According to r²SCAN with a full core hole, an O atom (of a hydroxyl; neighbours Ga at 1.86 Å (which has 5 O), In at 2.17 Å (6 O); H at 1.035 Å; 1.03 Å from the defect) at interstitial H (charge +1; as a hydroxyl; nearest metals Ga at 2.3 Å, Zn at 2.6 Å, In at 2.8 Å, In at 2.9 Å and In at 3.0 Å) in amorphous InGaZnO4 (1 eV broadening, energy scale calibrated to ZnO's measured peak) (remark: such values missed their lab check; a learned potential made the glass; includes a lasting rearrangement of the glass) has an O K-edge absorption onset at a cross section of 0.25 Mb of 533.24 eV, an O K-edge absorption centroid position in the 528–548 eV window of 539.63 eV, an O K-edge XAS peak position (1st of 2 peaks) of 536.0 eV and a position of the 2nd of 2 oxygen K-edge absorption peaks of 540.4 eV.